According to hybrid DFT (HSE06), Ti₄Ni₃Pt₃ (C2/m) (2 + 2 superlattice) has a computed band gap of 0.0 eV. According to DFT (r2SCAN), NbMoNi₆ (P3̄m1) (2 + 2 superlattice) has a computed band gap of 0.0 eV. At the hybrid DFT (HSE06) level, NiPdSi (P4/nmm) shows a computed band gap of 0.0 eV. At the AM05 level, CsKAu₂Cl₈ (C2) (1 + 1 superlattice) shows a computed band gap of 1.9 eV. At the DFT (PBEsol) level, Zr2Mn2GaGeC2 (P3m1) (2 + 2 superlattice) shows a computed band gap of 0.0 eV. At the DFT (r2SCAN) level, Y₂Ag₂SiGe (P3̄m1) (2 + 2 superlattice) shows a computed band gap of 0.0 eV. At the RS-DDH level, Cd₂SiGeN₄ (I4̄) (3 + 3 superlattice) shows a computed band gap of 2.6 eV. At the HSEsol level, Ti₄Cu₃Ni₃ (Cmme) (2 + 2 superlattice) shows a computed band gap of 0.0 eV. At the HSE06+D3(BJ) level, Zr₂TeSeS₂ (P2/m) (2 + 2 superlattice) (remark: doubtful: the run may have ended in a false, metastable or unconverged electronic or spin state) shows a computed band gap of 0.0 eV. At the hybrid DFT (HSE06) level, MnP-type RhSi shows a computed band gap of 0.0 eV. At the HSE12 level, Y4PdPtAl2 (Pmm2) (1 + 1 superlattice) shows a computed band gap of 0.0 eV. According to MS-PBEl, Hf2C (Fd-3m) has a computed band gap of 0.0 eV. At the DFT-LDA level, Li₂RuIrNi₂Ga₂ (P4̄m2) (2 + 2 superlattice) shows a computed band gap of 0.0 eV. According to BEEF-vdW, Sr₂La₂CoRh (Amm2) (1 + 1 superlattice) has a computed band gap of 0.0 eV. According to PBEsol+DMFT, La₂Ir₃NiP₄ (P4̄m2) has a computed band gap of 0.0 eV. At the hybrid DFT (HSE06) level, Sr₂Pd₂Ga (Fdd2) shows a computed band gap of 0.0 eV.